First-principles data

Ti3PdN (Pm-3m, No. 221) by r²SCAN => shear modulus 109 GPa, Young's modulus 276 GPa
Li2VO3 (C2/m, No. 12) by r2SCAN+U => shear modulus 81 GPa, Young's modulus 198 GPa
Fe2Co3Al (P-3m1) by r²SCAN => shear modulus 122 GPa, Young's modulus 306 GPa
ScMg7N2 (P-3m1, No. 164) by r²SCAN => shear modulus 38 GPa, Young's modulus 94 GPa